Computed values

monoclinic Zr3Co2Ga4 [C2/m, #12]
functional: BEEF-vdW
DOS near EF (about ±0.2 eV): 0.667 states/eV per atom

trigonal WCuAl(0001) surface [P3112, #151], 8.5 Å film
functional: HSE06
remark: doubtful: it includes the strain energy of another functional's geometry
surface energy per unit area: 1.77 J/m2

Hf2V3Fe [R-3m]
functional: r²SCAN-L
DOS near EF (about ±0.4 eV): 1.109 states/eV per atom

InAlAsSb [P-4m2], neutral As vacancy, 32-atom cell, from the pure elements
functional: PBEsol
defect formation energy: 2.58 eV

orthorhombic ScTe2(100) surface [Immm, #71], 11.7 Å film
functional: PBEsol
electron work function: 4.72 eV

BaMo3Se3 [P63/m]
functional: LDA
DOS near EF (about ±0.4 eV): 0.540 states/eV per atom

hexagonal ordered LaAs0.5Sb0.5 [P63/mmc, #194], neutral vacant lanthanum site, 32-atom cell
functional: mTASK
DOS near EF (about ±0.4 eV): 0.329 states/eV per atom

ZrPtPdIn [F-43m], (110) surface, 6.9 Å film
functional: mBEEF
electron work function: 4.21 eV